r²SCAN+D4 gives the (0001) face of Ti2V [P-3m1] a work function of 3.30 eV.
r²SCAN gives La3O4 [P-31m] a formation energy of -3.48 eV/atom.
r²SCAN+U gives ilmenite-type NiMnO3 [R-3] a largest atomic moment of 2.57 μB, a magnetisation of 0.25 T and a lead of parallel spins over the best other order of -62 meV per magnetic atom. In the lab, it shows an ordered moment of 2.2 μB (for Mn, neutron diffraction) and a saturation magnetisation of 0.126 T (ilmenite, 298 K).
r²SCAN gives Mn3IrCu4 [R-3m] a magnetic moment of 0.00 μB/atom.
r²SCAN gives NbCuSiSb [Cmcm] a magnetic moment of 0.00 μB/atom.
r²SCAN+DMFT at 600 K with a fixed double counting gives CaNiPd6 [Fm-3m] (double counting: fixed, bands: r2scan, kelvin: 600) a magnetic ions' share of the states at the poorer edge of the gap by DMFT, taken as 0 if there is no gap or a wide band sets it of 0.00 %.
r²SCAN+rVV10 gives MoSbS4 [P3] a theoretical band gap of 0.00 eV.
the RPA on the spins' coupling (on r²SCAN+U's orbitals) gives La4Fe6O15 [Cm] a lead of parallel spins by the RPA of -162 meV per magnetic atom.
r²SCAN predicts that Ta2FeB2 [P4/mbm] has a shear modulus of 182 GPa and a Young's modulus of 447 GPa.
r²SCAN+U predicts that Cu3VO3 [P6_3/mmc] (remark: the magnetic order is undecided) has a largest atomic moment of 1.70 μB, a magnetisation of 0.29 T, a size of the spin polarisation at Fermi level of 63 % and a lead of parallel spins over the best other order of 1 meV per magnetic atom.
r²SCAN predicts that NiPtSi2 [P2_1/m] has a volume of 13.5 Å³/atom.
r²SCAN predicts that the (10-11) face of TiV2Co9 [P-3m1] has a work function of 4.44 eV.